[detailed balance with unit sticking on r2SCAN+rVV10//rev-vdW-DF2] H₂ on Ru(10-11) (remark: the same calculation in rev-vdW-DF2 missed its lab check on binding energies; some starts fell apart, so it may be short-lived): log10 of the desorption rate constant in s⁻¹ at 200 °C = 7.4, log10 of the desorption rate constant in s⁻¹ at 300 °C = 8.6, log10 of the desorption rate constant in s⁻¹ at 400 °C = 9.4
[scalar-relativistic LDA] isolated neutral As–Mo atom pair, collision: head-on, energy: CM frame, electronic state: lowest found (remark: not checked against measurements): distance of closest approach at 1000 eV = 0.620 Å, distance of closest approach at 3000 eV = 0.4459 Å
[r2SCAN + spin-orbit coupling + Boltzmann transport with a constant mean free path] SrHgPb (space group P63mc), r2SCAN structure (remark: the same calculation in r2SCAN missed its lab check): n_H(295 K) from the magnitude of the mean Hall coefficient = 0.104 ×10²² cm⁻³, Hall mobility per nanometre of carrier mean free path (T = 295 K) = 7.31 cm²/Vs
[r2SCAN+rVV10] TiN(111) terminated by a full O overlayer where the next N plane would sit, with one H per three O, MoOF4 adsorbed, supercell area of 0.93 nm² (remark: crowded by its periodic images; the adsorbed molecule is an ion): closest F···H contact, F of the molecule to H of the surface = 1.55 Å, maximum Mo-F bond elongation upon adsorption = 6 %, Bader net charge of the adsorbate = -0.68 e